Calculated properties

## SrPtIn (101̄0) (P6̄2m), 19.7 Å thin film
SOGGA results
work function φ: 2.53 eV

## SrAgGe3 (I4mm), (100) surface, 9.1 Å film
PBEsol results
remark: doubtful
D(E) averaged from about 0.2 eV below to about 0.2 eV above E_F: 0.264 states/eV per atom

## Fe3AlGe (R-3m), (10-11) surface, 4.2 Å film
r2SCAN results
net spin moment: 1.55 μB per atom

## Sc₂MnRh₃ (P3̄m1)
r2SCAN results
V/N: 15.6 A^3/atom